First-principles data

isolated slab with 8 metal-atom layers built from bulk P42/nmc Hf0.5Zr0.5O2 in the (112) orientation, alternating Hf/Zr planes, 2 F substituting for each of 3 O per 37 Å² per side, indexed to a 3.6 × 3.6 × 5.2 Å cell by r2SCAN+rVV10 (remark: not checked against measurements; the film left that phase as it relaxed, and what it became depends on the search) → distance between cation planes 1 and 2, counting inward from the surface (average of top and bottom faces) 1.720 Å, distance between cation planes 2 and 3, counting inward from the surface (average of top and bottom faces) 1.994 Å, distance between cation planes 3 and 4, counting inward from the surface (average of top and bottom faces) 1.763 Å, distance between cation planes 4 and 5, counting inward from the surface (average of top and bottom faces) 1.918 Å
a free-standing (001) film of 6 cation layers cut from antipolar orthorhombic (Pbca) HfO2, indexed on a 10.0 × 5.2 × 5.0 Å cell, in-plane lattice relaxed, with areas as cut, bare by r2SCAN+rVV10 (remark: not checked against measurements) → distance between cation planes 1 and 2, counting inward from the surface (average of top and bottom faces) 2.272 Å, distance between cation planes 2 and 3, counting inward from the surface (average of top and bottom faces) 2.573 Å, distance between cation planes 3 and 4, counting inward from the surface (average of top and bottom faces) 2.522 Å
unsupported (100) nanosheet comprising 4 cationic layers of orthorhombic Pca21-ZrO2, polar axis along c, 2 H2O adsorbed on each surface per 26 Å² cell by r2SCAN+rVV10 (remark: not checked against measurements) → distance between cation planes 1 and 2, counting inward from the surface (average of top and bottom faces) 2.664 Å, distance between cation planes 2 and 3, counting inward from the surface (average of top and bottom faces) 2.649 Å